{"compound": "SrCo₂N₂ (1 0 0)", "space_group": "No. 140", "system": "12.0 Å film", "method": "DFT-r2SCAN", "workfunction [eV]": 3.26}
{"compound": "Ir₂NiGe₄ (0 0 1)", "space_group": "No. 12", "system": "11.1 Å film", "method": "HISS", "workfunction [eV]": 4.83}
{"compound": "W₇Ag (0 1 0)", "space_group": "No. 65", "system": "6.6 Å film", "method": "r2SCAN+rVV10+SOC", "workfunction [eV]": 4.92}
{"compound": "Mg₅Y (1 0 1)", "space_group": "No. 123", "system": "16.7 Å film", "method": "DFT (LDA)", "workfunction [eV]": 3.73}
{"compound": "MgZr₃ (1 0 0)", "space_group": "No. 59", "system": "10.3 Å film", "method": "r2SCAN+SOC", "workfunction [eV]": 4.08}
{"compound": "Ba2Ag2Sn", "system": "(010) film, about 13 Å thick (on the ordered crystal's own axes), with Au for the outermost Ag", "method": "DFT-r2SCAN", "workfunction [eV]": 2.78}
{"compound": "Au₃InSb₂ (1 1 0)", "space_group": "No. 139", "system": "5.6 Å film", "method": "DFT-HSE06", "workfunction [eV]": 4.49}
{"compound": "BaMgZn₂Ga₂ (112̄0)", "space_group": "No. 164", "system": "8.8 Å film", "method": "DFT-HSE06", "workfunction [eV]": 3.42}
{"compound": "ordered SnS₀.₂₅Se₁.₇₅", "system": "Sb-for-Se substitution (site 7 of 7) in a sheet, 1 in 21", "method": "DFT-HSE06", "workfunction [eV]": 5.73}
{"compound": "Hf₃ZrIn₃ (0001)", "space_group": "No. 176", "system": "12.5 Å film", "method": "optB88-vdW", "workfunction [eV]": 4.45}
{"compound": "AuPb₃ (1 0 0)", "space_group": "No. 121", "system": "9.0 Å film", "method": "HSE12s", "workfunction [eV]": 3.86}
{"compound": "LaCoGe₂", "system": "film, in (001) orientation,, about 8 Å thick, with Fe for the outermost Co", "method": "DFT-PBEsol", "workfunction [eV]": 3.87}
{"compound": "CoCu₂Al (0 1 0)", "space_group": "No. 12", "system": "4.0 Å film", "method": "DFT-HSE06", "workfunction [eV]": 4.29}
{"compound": "NiCuAl₂ (112̄0)", "space_group": "No. 160", "system": "6.8 Å film", "method": "DFT (LDA)", "workfunction [eV]": 4.19}
{"compound": "Sc₂Pt₄AlGe (0 1 0)", "space_group": "No. 38", "system": "8.8 Å film", "method": "DFT-HSE06", "workfunction [eV]": 4.05}
{"compound": "Hf₂Zn₂Ga (1 1 0)", "space_group": "No. 65", "system": "8.0 Å film", "method": "HSE12+SOC", "workfunction [eV]": 3.78}